Calculated properties

Q: What does PBEsol give for Mg2Sc6BO (Fm-3m) (remark: doubtful)?
A: The electron-phonon coupling constant λ is 0.648 and the electrons' mean free path at 300 K is 1.543 nm.

Task: estimate the LDA result for MgHfIrAl (F-43m, no. 216) (remark: without LO-TO splitting).
Answer: highest zone-center phonon frequency 354 cm-1

Q: What does PET-OMat-S (machine-learned potential) give for Rh2CuPb (Fm-3m, no. 225) (remark: without LO-TO splitting)?
A: The highest zone-center phonon frequency is 174 cm-1.

Q: What does PET-MAD-S 1.6 (machine-learned potential) give for BaSrPt (I4mm, no. 107)?
A: The elastic constant C44 is 7.52 GPa, the Poisson's ratio (Hill average) is 0.284, the longitudinal speed of sound in a polycrystal is 2.620 km/s, the transverse speed of sound in a polycrystal is 1.438 km/s and the elastic Debye temperature is 144.2 K.

Q: What does HSE06 give for PdSe5 (P2/m, no. 10)?
A: The calculated band gap is 0.00 eV.

Q: What does rVV10 give for W2MoS6 (Cm, no. 8) (-1.2% equibiaxial strain in (001))?
A: The volume is 18.2 Å³/atom.

Q: What does MACE-MPA-0 (machine-learned potential) give for CaCu2Sn2 (C2/m, no. 12) (uniaxially strained by -1.5% along [001])?
A: The lowest optical phonon at the zone centre (negative if imaginary) is 79.57 cm⁻¹.

Q: What does vdW-DF-cx give for In2Al5As6Bi (R3m, no. 160) (remark: doubtful: it includes the strain energy of another functional's geometry)?
A: The formation energy is -0.26 eV/atom.

Q: What does PET-OMAD-S (machine-learned potential) give for Nb3Cu (Pm-3n, no. 223)?
A: The bulk modulus is 153 GPa.

Q: What does r2SCAN give for CaZn2Al2 (P4/mmm, no. 123)?
A: The resistivity times mean free path, ρλ (along c) is 17.86 10⁻¹⁶ Ω m².

Q: What does PBEsol give for V4SnC2Se (P-6m2)?
A: The phonon-limited resistivity at 300 K is 32.4 μΩ cm.

Q: What does r²SCAN+rVV10 give for Mg2ZnCu2O5 (Imm2, no. 44) (at the lattice parameters of Mg2ZnCd2O5)?
A: The net magnetic moment is 0.20 μB/atom.

Q: What does r²SCAN+rVV10 give for WTe3Se8 (R-3m)?
A: The density is 6.101 g/cm³, the mean distance to the nearest neighbour is 2.645 Å, the lattice constant a is 7.890 Å, the lattice constant c is 18.15 Å, the mean distance from Te to its 6 nearest neighbours is 2.811 Å and the mean distance from W to its 6 nearest neighbours is 2.529 Å.

Q: What does PBEsol give for HfZr2Ru3 (P4/mmm, no. 123) (uniaxially strained by -1.5% along [001])?
A: The lowest optical phonon at the zone centre (negative if imaginary) is 79.77 cm⁻¹.

Q: What does MGGAC give for Zn3STe2 (P3m1, no. 156)?
A: The hole mass (harmonic mean over directions) is 0.328 m_e.

Q: What does PET-MAD-S 1.6 (machine-learned potential) give for BaZrN2 (I-42d, no. 122)?
A: The volume is 19.3 Å³/atom.

Q: What does r2SCAN give for pyrite IrO2?
A: The phonon-limited resistivity at 300 K is 18.3 μΩ cm.
In the lab, IrO2 (rutile, P42/mnm) shows a resistivity of 35 μΩ cm (bulk).

Task: estimate the HSE06 result for 8H-ZnS.
Answer: calculated smallest direct gap 3.412 eV
When it is measured, the band gap is 3.83 eV (8H).

Q: What does r²SCAN+D3(BJ) give for Hf2NbSe6 (R-3, no. 148)?
A: The volume is 23.9 Å³/atom.

Q: What does PBEsol give for Y3CoNi2 (P4/mmm, no. 123)?
A: The elastic constant C13 is 66.04 GPa, the elastic constant C33 is 153.1 GPa, the elastic constant C44 is 36.25 GPa, the largest spin moment on one atom is 0.647 μB, the Poisson's ratio (Hill average) is 0.317 and the longitudinal speed of sound in a polycrystal is 4.675 km/s.

Task: estimate the PBEsol result for InAl3P2Sb2 (Cm) (on the lattice of GaAl3P2Sb2) (remark: without LO-TO splitting).
Answer: highest zone-center phonon frequency 456 cm-1

Task: estimate the PBEsol result for RbAgSiF6 (P312, no. 149) (remark: doubtful).
Answer: hole mass (harmonic mean over directions) 8.266 m_e

Task: estimate the HSE06 result for BiAlF6 (R-3, no. 148) (remark: without LO-TO splitting).
Answer: highest zone-center phonon frequency 617 cm-1

Q: What does LDA give for Li3NbS3Te (R3m, no. 160) (remark: doubtful: it includes the strain energy of another functional's geometry)?
A: The formation energy is -1.03 eV/atom.